[DFT-r2SCAN] Cr2As (P4/nmm): CIE L* = 72, redness (a*) = -3, b* = 1, chroma in the CIE L*a*b* colour space = 4
[DFT-r2SCAN] La3IrIn (Cmmm): E_f = -0.7 eV per atom
[r2SCAN + SOC] RbMgRhCl6 (P312): VB spin splitting = 52 meV, spin-splitting parameter α of the valence band = 0.15 eV Å, conduction band spin-splitting energy = 4 meV
[r2SCAN shifted to the HSE06 gap] Ca3Cd(CO3)4 (R32): direct absorption onset at α = 1 μm⁻¹ = 5.52 eV, calculated absorption threshold measured from the band-gap energy = 0.25 eV, direct absorption onset at α = 10 μm⁻¹ = 6.88 eV, absorption coefficient at 589 nm from direct transitions = 0.00 per μm, photovoltaic efficiency limit of a 0.5 μm film from direct optical transitions = 0.0 %